reaction ZnO(g) → Zn(g) + O(g) by ωB97M-V//ωB97X-D3(BJ) (remark: not checked against measurements; spin-contaminated; the neutral has a lower form) -> bond dissociation energy at 0 K 1.11 eV
an adlayer of atomic Si on Cu(111), 0.9 nm² cell by rev-vdW-DF2 (remark: lies above a mixture of thinner and denser layers in rev-vdW-DF2) -> mean formation energy per adsorbate (4.4 per nm², against SiH4(g) and H2(g)) -0.16 eV, mean formation energy per adsorbate (6.7 per nm², against SiH4(g) and H2(g)) -0.19 eV, mean formation energy per adsorbate (8.9 per nm², against SiH4(g) and H2(g)) -0.27 eV, mean formation energy per adsorbate (11.1 per nm², against SiH4(g) and H2(g)) -0.34 eV
(0001) face of ruthenium with 25% of its hcp hollows filled by oxygen in a 2×2 superstructure, surface Ru atom (bonded to H, O and 9 Ru; 1.1 Å below the adsorbate-free surface's top heavy atom; one of 2 alike) beside adsorbed atomic H, 0.99 nm⁻² coverage by r²SCAN ΔSCF on r²SCAN+rVV10 geometries -> core-level Ru 3d5/2 binding energy (from the Fermi level, calibrated to one measured line) 280.07 eV, core-level Ru 3d5/2 binding-energy shift (relative to the substrate's own line) 0.08 eV, initial-state part of the Ru 3d5/2 shift (relative to the substrate's own line) 0.15 eV, final-state (screening) part of the Ru 3d5/2 shift (relative to the substrate's own line) -0.07 eV
amorphous InGaZnO4 of low density (5.24 g/cm³), Ga atom (bonded to 4 O at 1.85 to 1.88 Å), defect-free, quenched sample 8 by HSE06 on r²SCAN geometries (remark: such values missed their lab check; a learned potential made the glass) -> quadrupole coupling C_Q of ⁷¹Ga -7.3 MHz
bcc iron (Im-3m), point defect Ti(Fe) by RPBE (remark: this method missed its lab check) -> isotropic principal value of the elastic dipole (positive if it expands the crystal) 4.7 eV
gas-phase reaction Ag(Me-amd) → Ag + Me-amd, Me-amd: N,N'-dimethylacetamidinato by PBE0-D3(BJ) (remark: not checked against measurements) -> bond dissociation enthalpy at 298 K 171.8 kJ/mol, reaction entropy at 298 K and 1 bar 125 J/(mol K)
NF3 adsorbed on the chlorine-terminated Si0.5Ge0.5(100) surface with a (2×1) dimer reconstruction and a single Cl on each dimer atom, molecular adsorption, coverage 0.82 nm⁻² by r²SCAN+rVV10 (remark: not checked against measurements; one random arrangement of the alloy; at best metastable, as a reacted form is lower in r2SCAN+rVV10) -> adsorption energy (negative if bound) -0.17 eV
tetragonal Al3Os2 (I4/mmm), point defect Os(Al), 4-fold Wyckoff position with 4mm site symmetry by DFT-r2SCAN -> relaxation volume (125-site supercell) 2.8 Å³, Bader charge of the antisite Os atom -0.69 e, magnetic moment of the antisite Os atom 0.68 μB
m-ZrO2 (-101) slab in vacuum (P21/c, 8 cation layers), NH3 uptake: 3 per 35 Å² per face by PBEsol on r²SCAN+rVV10 geometries (remark: not checked against measurements) -> surface energy (mean of both faces, relative to the crystal and free NH3 at 0 K) 0.22 J/m2, energy relative to the bulk monoclinic (P21/c) phase and free NH3 at 0 K 59.9 meV per cation, energy change from the bare film (per NH3 taken up, negative if favorable) -0.828 eV
orthorhombic titanium disilicide (Cmcm), 0.2 atomic percent excess silicon by r²SCAN + transition-state theory with r²SCAN vibrations (remark: this method missed its lab check on diffusion in compounds; leaves out a mechanism that could be faster; a lower path may exist) -> Arrhenius activation energy at 300 °C of the net-transport (not tracer) diffusivity of Si (along a) 2.30 eV, log10 of the net-transport (not tracer) diffusivity of Si in cm²/s at 100 °C (along a) -31.2, log10 of the net-transport (not tracer) diffusivity of Si in cm²/s at 300 °C (along a) -20.3, log10 of the net-transport (not tracer) diffusivity of Si in cm²/s at 400 °C (along a) -17.3, prefactor of the net-transport (not tracer) diffusivity of Si (along a) 0.8 cm²/s, activation volume of the net-transport (not tracer) diffusivity of Si (along a) 1.00 atomic volumes
the product complex of the gas-phase ligand exchange Hf(N(CH3)2)4 + AlH3 → HfH(N(CH3)2)3 + AlH2(N(CH3)2), singlet by PBE0-D3(BJ)//ωB97X-D3(BJ) (remark: not checked against measurements) -> enthalpy at 298 K relative to the separated reactants -172.6 kJ/mol
amorphous In-Ga-Zn oxide (In:Ga:Zn = 1:2:1), O atom (bonded to 1 In, 1 Ga and 2 Zn; 3.87 Å from the defect) at an O vacancy (charge 0; the missing O was bonded to 1 In, 1 Ga and 1 Zn; nearest metals Ga at 1.6 Å, Zn at 1.8 Å, In at 2.0 Å, Zn at 3.4 Å and Ga at 3.5 Å) by HSE06 on r²SCAN geometries (remark: such values missed their lab check; a learned potential made the glass; the sign means little, as η is near 1) -> quadrupole coupling C_Q of ¹⁷O -1.43 MHz
the reaction Al(CH3)3Cl* + WCl5* → Al(CH3)2Cl* + W(CH3)Cl5* on W(110) by optB88-vdW//rev-vdW-DF2 (remark: this method puts whole depositions too far uphill; a bond is so stretched that an adsorbate may be little more than its pieces) -> reaction energy (each species adsorbed separately) 2.83 eV
H⁺ attached to O at the 180° (100) DW in polar o-phase ZrO2 (Pca2_1), with the tetragonal pattern reversed and the polar layers in register, charge +1, defect at (0.25, 0.75, 0.25) of the non-polar parent's cell, 3-fold O site, one defect per 51 Å² of wall, wall moving with oxygen crossing the cation plane by HSE06 on r²SCAN+rVV10 geometries (remark: not checked against measurements; uncorrected for its images' field, which can attract the wall) -> barrier for the wall to step through the defect (easier direction) 0.000 eV, barrier for the wall to step through the defect (harder direction) 0.185 eV, highest overall climb for the wall to pass the defect (easier direction) 0.429 eV, highest overall climb for the wall to pass the defect (harder direction) 0.433 eV
amorphous In-Ga-Zn-O (In:Ga:Zn = 1:1:4), O atom (neighbours Ga at 1.84 Å (which has 3 O), Ga at 1.86 Å (4 O), Zn at 2.03 Å (4 O); 2.85 Å from the defect) at an O vacancy (charge +1; the missing O was bonded to 2 Ga and 2 Zn; nearest metals Ga at 1.8 Å, Ga at 1.9 Å, Zn at 2.5 Å, Zn at 2.7 Å and Zn at 3.3 Å) by DFT-r2SCAN (remark: a learned potential made the glass; it may ionize in a larger cell; this form is never the stable one in HSE06) -> net s spin on the atom (in its PAW sphere) 0.006 electrons, net p spin on the atom (in its PAW sphere) 0.036 electrons
gas-phase reaction GeMe3(CF3) → GeMe3 + CF3 by r²SCAN-D4//PBE0-D3(BJ) -> bond dissociation enthalpy at 298 K 318.6 kJ/mol
the reaction 33/5 Al3Sc(s) + ScCp3(g) → 99/20 Al4C3(s) + 1/20 Sc2C3(s) + 15/2 ScH2(s) by rev-vdW-DF2 (remark: this method missed its lab check, putting depositions too far uphill) -> electronic reaction energy -9.76 eV, reaction free energy with each gas at 1 bar (200 °C) -9.31 eV, reaction free energy with each gas at 1 bar (300 °C) -8.86 eV, reaction free energy with each gas at 1 bar (400 °C) -8.41 eV
gaseous AlH2Cl by PBE0-D3(BJ) -> Al-Cl distance (centre to ligand) 2.097 Å, Al-H distance (centre to ligand) 1.574 Å, intrinsic atomic orbital charge on the central Al 0.85 e, Bader charge on the central Al 2.27 e
SiOCH, modeled as methylated amorphous SiO2 with 2.8 Si-CH3 and 1.4 OH per nm², reaction O-H* + Ru(EtCp)2 → O-Ru(EtCp)* + EtCpH (Ru(EtCp)2 = bis(ethylcyclopentadienyl)ruthenium) at a full inhibitor layer of butyltrihydroxysilane (bound by Si(nBu)(OH)3 → SiC4H11O3* + H*; 2.8 per nm²), 1.45 nm² supercell, gas pressure 10 Pa by transition-state theory on HSE06-D3(BJ)//r²SCAN+rVV10 (remark: not checked against measurements; a higher saddle may lie on the way; a lower path may exist; one patch of a glass that a learned potential made; the slab may have a lower form; with estimated vibrations) -> log10 of the net rate per site in s⁻¹, ignoring competing reactions (150 °C) -42.7, log10 of the net rate per site in s⁻¹, ignoring competing reactions (250 °C) -34.8, log10 of the net rate per site in s⁻¹, ignoring competing reactions (350 °C) -29.4
Cu(111) (fcc)/RuSi(110) (CsCl-type) contact, listed bottom to top, common cell with 20:9 surface unit cells, peak strain 1.1%, successive crystals' close-packed directions rotated 14° by DFT-PBEsol (remark: the same calculation in r2SCAN missed its lab check; an idealized interface) -> work of adhesion (between the lower Cu and the upper RuSi) 2.82 J/m²
O-vacancy defect in a-In-Ga-Zn-O of metal composition In:Ga:Zn = 1:3:2 (atomic), independent structural model 3 with 168 atoms by HSE06 (relaxed in HSE06) (remark: a learned potential made the glass; not checked against measurements; the RPA puts such levels lower in energy) -> transition level below conduction band (+2/0, between each charge's most stable site) 0.30 eV
elementary step CH3C* + * → CH2C* + H* on Ni(111) by rev-vdW-DF2 (remark: this method missed its lab check) -> activation barrier from the adsorbed reactant 0.91 eV
orthorhombic hafnium oxide (Pca21), point defect Ar(i) by DFT-r2SCAN -> distance from the Ar atom to its nearest neighbour, Hf (charge +4) 2.44 Å, distance from the Ar atom to its nearest neighbour, Hf (charge 0) 2.39 Å, distance from the Ar atom to its nearest neighbour, O (charge -1) 2.41 Å, distance from the Ar atom to its nearest neighbour, O (charge -2) 2.40 Å
amorphous In-Ga-Zn oxide (In:Ga:Zn = 1:3:6), O atom (bonded to 1 In, 1 Ga and 1 Zn; 3.67 Å from the defect) at interstitial H (charge -1; as a hydroxyl; nearest metals Ga at 2.3 Å, Zn at 2.4 Å, Zn at 2.5 Å, Zn at 2.6 Å and Zn at 2.6 Å) by DFT-r2SCAN (remark: such values missed their lab check; a learned potential made the glass; metals trap two of the electrons, and in HSE06 such forms are almost never as stable as charge +1; includes a lasting rearrangement of the glass) -> quadrupole coupling C_Q of ¹⁷O 4.48 MHz, field-gradient asymmetry η 0.38